| Compound | Symmetry | Case | Functional | Remark | Result |
|---|---|---|---|---|---|
| Sr$_{2}$Cu$_{3}$Al$_{6}$ | - | (10-10) film, about 13 Å thick (on the ordered crystal's own axes), with Au for the outermost Cu | MGGAC | - | electronic DOS in a window of about ±0.2 eV centered on the Fermi energy 0.353 states/eV per atom |
| (100)-oriented orthorhombic SrCa$_{2}$Zn$_{2}$ surface | Cmmm, no. 65 | 4.4 Å film | DFT-r2SCAN | - | electronic DOS in a window of about ±0.2 eV centered on the Fermi energy 0.847 states/eV per atom |
| (100)-oriented tetragonal CaIrSn$_{3}$ surface | I4mm, no. 107 | 4.7 Å film | MVS | - | electronic DOS in a window of about ±0.2 eV centered on the Fermi energy 0.467 states/eV per atom |
| (110)-oriented monoclinic Ni$_{5}$As surface | C2/m, no. 12 | 8.1 Å film | r2SCAN+rVV10 | - | electronic DOS in a window of about ±0.2 eV centered on the Fermi energy 1.429 states/eV per atom |
| RuCo2Ag | P3m1 | (11-20) surface, 7.9 Å film | DFT-r2SCAN | - | electronic DOS in a window of about ±0.2 eV centered on the Fermi energy 0.759 states/eV per atom; spin polarisation of the electronic states near the Fermi level -37.04 %; largest local magnetic moment (spin contribution) 2.133 Bohr magnetons |
| (010)-oriented orthorhombic LaYPt$_{2}$ surface | Amm2, no. 38 | 3.8 Å film | r2SCAN+D3(BJ)-ATM | - | electronic DOS in a window of about ±0.2 eV centered on the Fermi energy 0.640 states/eV per atom |
| (111)-oriented cubic MoZn$_{3}$ surface | Pm$\bar{3}$m, no. 221 | 11.0 Å film | DFT-HSE06 | - | electronic DOS in a window of about ±0.2 eV centered on the Fermi energy 0.414 states/eV per atom |
| trigonal La$_{3}$GeS$_{2}$ | P$\bar{3}$m1, no. 164 | - | DFT-HSE06 | - | electronic DOS in a window of about ±0.2 eV centered on the Fermi energy 0.317 states/eV per atom |
| tetragonal Ti$_{3}$MoNi$_{2}$ | P4/mmm, no. 123 | - | DFT-HSE06 | - | electronic DOS in a window of about ±0.2 eV centered on the Fermi energy 0.735 states/eV per atom |
| (110)-oriented tetragonal ZrAlMoN$_{3}$ surface | I4mm, no. 107 | 6.5 Å film | DFT-r2SCAN | doubtful | electronic DOS in a window of about ±0.2 eV centered on the Fermi energy 0.496 states/eV per atom |
| (010)-oriented orthorhombic Fe$_{6}$PdNi$_{5}$ surface | Cmmm, no. 65 | 15.9 Å film | HSE12s | doubtful: the cells may be in different spin or electronic states, so their differences needn't come from the stated change | electronic DOS in a window of about ±0.2 eV centered on the Fermi energy 0.227 states/eV per atom; spin polarisation of the electronic states near the Fermi level -14.92 %; largest local magnetic moment (spin contribution) 3.498 Bohr magnetons |
| SrLa4Se5 | I4/mmm | - | r2SCAN+rVV10+SOC | - | electronic DOS in a window of about ±0.2 eV centered on the Fermi energy 0.521 states/eV per atom |